formula  symmetry  system  method  remark  result  experimental value
Ga2Al  No. 123  (001) surface, film thickness 6.1 Å  GAM  -  DOS within ~0.2 eV of EF 0.379 states/eV per atom  -
HfSnO4  -  (001)-oriented film, thickness t ≈ 10 Å (ordered-cell indices)  HSEsol  -  theoretical minimum direct energy gap 3.924 eV  -
ordered AlP0.5As0.5  No. 31  (100) surface, film thickness 9.8 Å  r2SCAN+rVV10  doubtful: it includes the strain energy of another functional's geometry  surface formation energy 1.0 J/m2  -
MgLaAu2Zn2  No. 164  (11-20) surface, film thickness 6.7 Å  AM05  -  work function Φ 3.4 eV  -
Ag2GaS3  No. 9  selenium dopant on a sulfur site (site 3 of 3), on 1 of 24 sublattice sites  DFT (r2SCAN)  -  DOS within ~0.4 eV of EF 0.514 states/eV per atom  -
GdCuO2  No. 166  -  HISS  -  theoretical bandgap energy 4.3 eV  -
Pt3Si  C2/m  (010) surface, 11.7 Å film  DFT (r2SCAN)  -  surface formation energy 1.8 J/m2  -
Cu2TiF6  No. 162  -  hybrid DFT (HSE06)  -  calculated density 4.320 g/cm^3; avg. NN distance rNN 1.961 Å; unit cell dimension a 5.201 Å; c 4.741 Å; average distance d_avg from Cu to the 6 nearest atoms 2.243 Å  -
MnPbTeO6  No. 149  fluorine dopant on an oxygen site, with 16.7% fluorine  HISS  not the ground state  theoretical maximum gap around the Fermi energy 3.890 eV; theoretical occupied-unoccupied gap 3.890 eV; net spin magnetisation per cell 4 Bohr magnetons; maximum site-projected spin moment 3.503 Bohr magnetons  -
AgHgSBr  No. 51  gold dopant on a mercury site (site 1 of 2), with 25% gold  OFR2  -  theoretical maximum gap around the Fermi energy 1.244 eV; theoretical occupied-unoccupied gap 0.000 eV  -
AgGaSTe  No. 9  (010) surface, film thickness 12.7 Å  MACE-MPA-0 (machine-learned potential)  -  surface formation energy 0.2 J/m2  -
Na2GaI3  No. 71  sulfur dopant on an iodine site (site 2 of 2), on 1 of 27 sublattice sites  hybrid DFT (HSE06)  -  theoretical maximum gap around the Fermi energy 2.423 eV; net spin magnetisation per cell 1 Bohr magnetons; maximum site-projected spin moment 0.154 Bohr magnetons  -
Cs6OTe2  No. 225  -  DD-r2SCANH  -  theoretical maximum gap around the Fermi energy 3.294 eV; theoretical occupied-unoccupied gap 3.294 eV  -
Co5Ni2  C2/m  (001) surface, 10.8 Å film  DFT (PBEsol)  -  work function Φ 4.4 eV  -
ordered In0.5Al0.5Sb  No. 160  (11-20) surface, film thickness 6.7 Å  DFT (r2SCAN)  -  theoretical minimum direct energy gap 0.572 eV  -
MgZn5Sc3As6  R3  -  HISS  -  DOS within ~0.4 eV of EF 0.345 states/eV per atom  -
Ti3Ni  Cmcm  (001) surface, 8.2 Å film  hybrid DFT (HSE06)  -  theoretical bandgap energy 0.0 eV  -
MgHf2Ni4Al  No. 164  (10-10) surface, film thickness 3.6 Å  SevenNet-l3i5 (machine-learned potential)  -  surface formation energy 2.2 J/m2  -
RbSeS2  No. 1  -  DFT (r2SCAN)  doubtful: it relaxed to a cell whose proportions differ from the given one's by over 8%  conduction-band effective mass 0.73 m_0  -
Hf13Re2Te10  C2/m  middle pair  rVV10  -  DOS within ~0.4 eV of EF 0.510 states/eV per atom  -
La6CN2O3  No. 12  neutral native lanthanum interstitial, 36-atom cell, chemical potentials of the pure elements  hybrid DFT (HSE06)  doubtful: it includes the strain energy of another functional's geometry  E_form 6.1 eV  -
Ag2ZnGeSe4  I-4  Sn substituting for Ge, 1 in 5  LC-ωPBE  -  theoretical maximum gap around the Fermi energy 6.098 eV; theoretical occupied-unoccupied gap 6.098 eV  -
L12 MnPt3  No. 221  lithium dopant on a manganese site, on 1 of 8 sublattice sites  DFT (r2SCAN)  -  substitution energy E_sub 0.5 eV  -
ordered MoSe1.5Te0.5  No. 6  two-dimensional (2D) nanosheet, 1-layer slab  HSE06+D3(BJ)  doubtful  EA 5.2 eV  -
HfTaGe  No. 139  (100) surface, film thickness 7.7 Å  hybrid DFT (HSE06)  -  DOS within ~0.2 eV of EF 0.678 states/eV per atom  -
CuAl2-type Ta2Ni  -  indium dopant on a tantalum site, on 1 of 16 sublattice sites  DFT (PBEsol)  -  DOS within ~0.4 eV of EF 0.891 states/eV per atom  -
Rb6AlSb3  No. 11  neutral antimony vacancy defect (8-fold site), 40-atom host supercell  DD-r2SCANH  doubtful  theoretical maximum gap around the Fermi energy 0.875 eV  -
V2Mn3CoSi2  No. 160  gallium dopant on a cobalt site, on 1 of 4 sublattice sites  hybrid DFT (HSE06)  -  substitution energy E_sub 2.3 eV  -
silver indium telluride (AgInTe2)  No. 115  silicon dopant on an indium site, on 1 of 8 sublattice sites  r2SCAN-L  -  theoretical occupied-unoccupied gap 0.000 eV  -
corundum-type vanadium(III) oxide  No. 167  (11-20) surface, film thickness 4.8 Å  DFT (PBEsol)  doubtful  work function Φ 4.1 eV  V2O3 (R-3c): work function 4.9 eV (photoemission spectroscopy)
ScHfN2  No. 123  (110) surface, film thickness 11.2 Å  DFT (LDA)  -  DOS within ~0.2 eV of EF 0.271 states/eV per atom  -
Cs6Li6Fe6AsS11  P1  -  DFT (r2SCAN)  -  theoretical maximum gap around the Fermi energy 0.535 eV; theoretical occupied-unoccupied gap 0.130 eV  -